According to ωB97M-V//ωB97X-D3(BJ), the gas-phase dissociation SiF4(py)⁺ (in loosely held pieces) → SiF4⁺ + pyridine (py: pyridine) (remark: not checked against measurements) has a ΔE_diss(0 K) of 6.12 eV.

According to ωB97M-V//ωB97X-D3(BJ), the gas-phase dissociation ZrCl4(OMe2)⁺ → ZrCl4 + Me2O⁺ (remark: not checked against measurements) has a ΔE_diss(0 K) of 0.69 eV.

According to ωB97M-V//ωB97X-D3(BJ), the gas-phase dissociation RuCpMe(CO)2⁻ → RuMe(CO)2⁻ + Cp (remark: not checked against measurements) has a ΔE_diss(0 K) of 2.50 eV.

At the ωB97M-V//ωB97X-D3(BJ) level, H⁻ formation from gas-phase OsH3⁻ by neutral loss of OsH2 (remark: not checked against measurements; a ground state's spin is unsure) shows a ΔE_diss(0 K) of 3.39 eV.

At the ωB97M-V//ωB97X-D3(BJ) level, the gas-phase dissociation MoH2F⁺ (rearranged) → MoHF⁺ + H (remark: not checked against measurements) shows a ΔE_diss(0 K) of 2.90 eV.

According to ωB97M-V//ωB97X-D3(BJ), the gas-phase dissociation AgCl(CNMe)⁺ → Ag(CNMe) + Cl⁺ (CNMe: methyl isocyanide) (remark: not checked against measurements) has a ΔE_diss(0 K) of 8.52 eV.

At the ωB97M-V//ωB97X-D3(BJ) level, the gas-phase dissociation InMe2(OSiH3)⁺ → InMe2 + SiH3O⁺ (rearranged) (remark: not checked against measurements) shows a ΔE_diss(0 K) of 1.62 eV.

According to ωB97M-V//ωB97X-D3(BJ), the gas-phase dissociation MoCl2(NMe2)⁺ → MoCl2⁺ + NMe2 (remark: not checked against measurements) has a ΔE_diss(0 K) of 4.28 eV.